When clean GaP(110) with adsorbed WF6 (coverage 0.80 per nm², intact) is calculated with r²SCAN+rVV10, the shortest bond from adsorbate W to surface P is 2.73 Å and the largest change in W-F bond length on adsorption is 0.113 Å.

When B-site W in zinc-blende BP (No. 216) (neutral, 1 unpaired electron, 1e20 defects/cm³) is calculated with r²SCAN + T-matrix and Boltzmann transport (remark: this method missed its lab check; leaves out scattering by the defect's spin or reorientation; rough, as its electronic state depends on the k-points; the force constants are rough; sensitive to a small gap between the defect's levels), the lattice thermal conductivity at 200 K is 139 W/(m K), the lattice thermal conductivity at 400 K is 87.0 W/(m K) and the lattice thermal conductivity at 600 K is 67.8 W/(m K).